formula & space group & functional & remark & result \\
\hline
KAl2Ge2 & I4/mmm & DFT (r2SCAN) & - & magnetic moment per atom 0.0 μB per atom \\
NbBe2H9 & P422 & hybrid DFT (HSE06) & - & calculated VBM–CBM gap 0.0 eV \\
Rb2ZrI6 & Fm-3m & DFT (PBE) & - & cell volume per atom 46 A^3/atom \\
1T-VSeS & - & r2SCAN+rVV10 & the magnetic order is undecided & magnetic moment per atom 0.3 μB per atom \\
YInSe2 & Amm2 & HSEsol & - & ΔHf -1.4 eV per atom \\
LiOH·4H2O & P1 & r2SCAN+D4 & - & Raman shift of the strongest line above 50 cm⁻¹ 3286 cm-1; absolute Raman efficiency of the dominant line at wavenumbers greater than 50 cm⁻¹ 50.8 10⁻⁹ per cm and steradian; total Raman dS/dΩ (non-LO modes with ω > 50 cm⁻¹) 265.3 10⁻⁹ per cm and steradian; integrated intensity of the dominant Raman line normalised to the sum over all lines above 50 cm⁻¹ (LO lines excluded) 19 %; maximum zone-center phonon frequency without the nonanalytic correction 3731 cm-1 \\
Pt2TeI6 & P-1 & hybrid DFT (HSE06) & - & calculated Eg^dir 1.42 eV \\
CaHf2TaN5 & Cm & DFT (PBEsol) & - & magnetic moment per atom 0.0 μB per atom \\